Simulation summary

Crystal & Symmetry & Case & Theory & Calculated smallest valence-to-conduction band gap at the same k-point [eV] & lab value \\
\hline
ZnSn3O4 & P4mm & - & r²SCAN & 1.947 & - \\
AlB2N3 & Cmcm & - & HSE06@PBE & 4.791 & - \\
Al2GaB3N6 & Cm & [100] axis strained uniaxially by +3% & GGA-PBEsol & 3.741 & - \\
Zn4Mg3O7 & R3m & R3m ordering, 43% unlike pairs & GGA-PBEsol & 1.313 & - \\
Al2ScInO6 & Imm2 & - & GGA-PBEsol & 2.401 & - \\
AgLaSeTe & P2_1/c & lattice parameters set to LaAgSTe values & PBE0@PBE & 1.984 & - \\
NaCuO & I4/mmm & - & RPBE & 1.354 & - \\
Al2InSc2N5 & R-3m & [0001] axis strained uniaxially by +1% & GGA-PBEsol & 2.173 & - \\
cubic barium dichloride & - & - & GW (G₀W₀@PBE) & 7.968 & - \\
ordered W0.5Mo0.5O3 & Amm2 & applied [100]–[010] shear of +2.4% & GW (G₀W₀@PBE) & 2.414 & - \\
AlIn2P2As & Imm2 & uniaxially strained by -3% along [010], zero transverse strain & HSE06@PBE & 1.861 & - \\
Ge2BiGaS5 & P3m1 & - & TASK & 1.079 & - \\
Al2InN3 & Cmc2_1 & - & GGA-PBEsol & 2.243 & - \\
C40 chromium disilicide & - & - & GW (G₀W₀@PBE) & 0.700 & smallest direct gap = 0.67 eV (optical absorption) \\
Pb6S3SeTe2 & C2/m & +1% biaxial strain in the (100) plane & GGA-PBE & 0.611 & - \\
ordered PbS0.6Te0.4 & I-4m2 & - & HSE & 1.099 & - \\